DFT results

| crystal | space group | system | functional | CBM depth below vacuum [eV] |
|---|---|---|---|---|
| TiTaO4 | No. 109 | (310) surface, 2 O termination above 2 O, TiTa and 2 O, from the bulk band edges | r2SCAN+U | 3.92 |